NiSi$_2$ (No. 225), O$_{\mathrm{i}}$ center, lowest-energy site, O coordinated by 2 Si and 1 Ni; r²SCAN; smallest ħω of the three localized O modes in a rigid host lattice 24 meV; O vibrational energy ħω (middle of three modes, frozen host lattice) 78 meV; ħω_max of the three O modes (fixed host) 98 meV